amorphous HfO₂ with 6.7 OH per 100 Å², then with 6.7 OH per 100 Å² replaced by Cl, recoil ejection of HfCl from the surface, 15.26 eV recoil of HfCl as a whole along the outward surface normal, 2 Hf-O and 3 Hf-Cl bonds to the surface, Hf 2.37 Å below the highest atom, 1.19 nm² cell, 0 K, single trajectory, departing fragment = kicked atoms plus any ligands still attached, minus any atoms that broke away | r2SCAN molecular dynamics (remark: a learned potential made the glass) | out-of-plane kinetic energy of the departing fragment at 15.14 fs: 13.49 eV | out-of-plane kinetic energy of the departing fragment at 31.43 fs: 10.13 eV | out-of-plane kinetic energy of the departing fragment at 48.28 fs: 6.83 eV | out-of-plane kinetic energy of the departing fragment at 68.64 fs: 5.31 eV | out-of-plane kinetic energy of the departing fragment at 95.64 fs: 2.86 eV | out-of-plane kinetic energy of the departing fragment at 126.54 fs: 2.65 eV